[r²SCAN] Mn₂Ir₄TlAl [P4/mmm, #123] (remark: not the ground state): volume per atom = 15 Å³/atom
[r²SCAN] Y₃NiLiCuAl₃ [P6̄2c, #190], (0001) plane strained biaxially by +2.4%: volume per atom = 20 Å³/atom
[GGA-PBEsol] TaNi₇ [Fm3̄m, #225], under uniaxial strain of +1.5% in the [110] direction: volume per atom = 11 Å³/atom
[GGA-PBEsol] Rb₂PbBr₂I₂ [I4/mmm, #139]: volume per atom = 44 Å³/atom